At the HISS level, Si on Hf's site near the interface of monoclinic HfO2(001) on amorphous SiO2 (5.8 Å into monoclinic HfO<sub>2</sub> from interface 1, site bonded to 7 O) (remark: one site in one model; includes a wider rearrangement of the stack; involves a charge at which the stack's own anions bond to each other; the same calculation in HSE06 missed its lab check) shows a transition level above valence band of monoclinic HfO2 (+2/0) of 1.60 eV.